formula & system & method & remark & result \\
\hline
RuO(PhEt) adsorbed on Ru(0001) & PhEt: ethylbenzene & rev-vdW-DF2 & - & shortest adsorbate-surface Ru-Ru bond length 2.62 angstrom; shortest interfacial O–Ru bond, adsorbate O to surface Ru 2.03 angstrom; largest C-C bond length inside the adsorbate 1.53 angstrom; longest Ru–C bond in the adsorbed species 2.25 angstrom; intramolecular Ru–O bond length of the adsorbed species 2.03 angstrom \\
homogeneous gas reaction SiCl₄ + H → SiCl₃ + HCl (abstraction by H) & - & PW6B95-D3(BJ)//ωB97X-D3(BJ) & the same calculation in ωB97M-V missed its lab check on activation energies & ΔH‡(298 K) relative to separated reactants on the doublet surface 66.7 kJ/mol \\
Cl/Si(100)-(2×1) (1 ML, one Cl per dimer atom) & surface Si atom (bonded to Cl and 2 Si, and to O of the adsorbate; 1.9 Å below the adsorbate-free surface's top heavy atom) beside reacted CF3COOH (inserted into a surface Si-Si bond), adsorbed at a surface density of 0.85 × 10¹⁴ per cm² & r²SCAN on r²SCAN+rVV10 geometries & other products may be lower & initial-state Bader charge of Si (no core hole) 1.45 e; final-state Bader charge of Si, including the core-hole charge 0.62 e \\
a free-standing (101) film of 5 cation layers cut from tetragonal (P42/nmc) Hf0.5Zr0.5O2 & indexed on a 3.6 × 3.6 × 5.2 Å cell, Hf and Zr in alternate planes, at -1.5% biaxial strain, bare & r²SCAN+rVV10 & the same calculation in HSE06 missed its lab check; the k-mesh can miss a band edge & ionisation potential from the bulk valence band maximum at the positively polarised face 7.68 eV; ionisation energy I from bulk Ev at the surface with negative bound charge 7.75 eV \\